| Compound | Symmetry | System | Method | Remark | ΔEf [eV atom⁻¹] |
|---|---|---|---|---|---|
| NbW₃Se₅Te₃ | Cm, No. 8 | - | PBE+D3(BJ) | - | -0.4 |
| Ti₄GeCSn₂ | Pm, No. 6 | - | DFT (PBE) | - | -0.1 |
| Hf₃ZrN₄ | C2/c, No. 15 | - | DFT-LDA | doubtful: it includes the strain energy of another functional's geometry | -2.2 |
| Ru2Ge3 | P-4c2 | - | r2SCAN meta-GGA | - | -0.3 |
| Mg₂Cd₃Sn₃O₈ | C2, No. 5 | - | DFT-LDA | doubtful: it includes the strain energy of another functional's geometry | -1.5 |
| Li₂ScTaSe₄ | P2/m, No. 10 | - | PET-OMAD-S (machine-learned potential) | - | -1.2 |
| Hf₃IrSi₄ | Pm, No. 6 | - | PET-OMat-S (machine-learned potential) | - | -0.6 |
| HfZrTi2Si4 | Pmmm | - | DFT (PBEsol) | - | -0.6 |
| Sn2BiTaO6 | Pmm2 | - | rVV10 | - | -1.8 |
| Cd₂SeTe | P4̄m2, No. 115 | - | MACE-MPA-0 (machine-learned potential) | - | -0.5 |
| SnGeSb₂Te₅ | R3m, No. 160 | - | rev-vdW-DF2 | - | -0.1 |
| Pt₇Sb | Fm3̄m, No. 225 | - | DFT (PBEsol) | - | -0.1 |
| GeSiO₄ | F4̄3m, No. 216 | - | revPBE | - | -1.8 |
| KMnSiO4 | P1 | - | PBE+U | - | -2.5 |
| CoPtNi₂ | P4mm, No. 99 | - | MACE-MPA-0 (machine-learned potential) | - | 0.0 |
| Ta4NbW3C4 | Pm | - | DFT-LDA | doubtful: it includes the strain energy of another functional's geometry | -0.4 |
| Y2CdSe4 | P3m1 | P3m1 order with 75% unlike pairs | MACE-MPA-0+D3(BJ) (machine-learned potential) | - | -1.2 |
| ZrNbTi₂Ge₂Si₆ | C2, No. 5 | - | PET-OMat-S (machine-learned potential) | - | -0.5 |
| AgBa₃N | P6₃/mmc, No. 194 | - | r2SCAN meta-GGA | - | -0.4 |
| Zr₃TiO₈ | P4̄3m, No. 215 | - | r2SCAN meta-GGA | - | -3.7 |
| NiCuIn | P3m1, No. 156 | - | RPBE | doubtful: it includes the strain energy of another functional's geometry | 0.1 |
| In₂MgPb | P6₃/mmc, No. 194 | - | DFT (PBEsol) | - | 0.1 |
| HfWN₂ | P6̄m2, No. 187 | P-6m2 order with 62% unlike pairs | PET-MAD-S 1.6 (machine-learned potential) | - | -1.1 |
| NaBiS₂ | Cccm, No. 66 | - | PBEsol+D3 | doubtful: it includes the strain energy of another functional's geometry | -0.9 |
| HfZrMo₄N₆ | C2/m, No. 12 | - | DFT (PBEsol) | - | -0.9 |
| CeZr₃ | Pm3̄m, No. 221 | - | MACE-MPA-0 (machine-learned potential) | - | 0.1 |
| GaAl₂P₃ | Imm2, No. 44 | - | DFT (PBE) | doubtful: it includes the strain energy of another functional's geometry | -0.6 |
| CaCuS2 | P4/mmm | - | r2SCAN meta-GGA | - | -1.2 |
| GaAl₂N₃ | Cm, No. 8 | Cm order with 50% unlike pairs | revPBE+D3 | doubtful: it includes the strain energy of another functional's geometry | -1.0 |
| ZrTiSi₂ | Pmmm, No. 47 | - | DFT (PBE) | - | -0.5 |
| ErCo6Ge6 | P6/mmm | - | DFT (PBE) | - | -0.3 |
| SnPtS₂Se₂ | P2/m, No. 10 | - | SevenNet-0 (machine-learned potential) | doubtful: it includes the strain energy of another functional's geometry | -0.3 |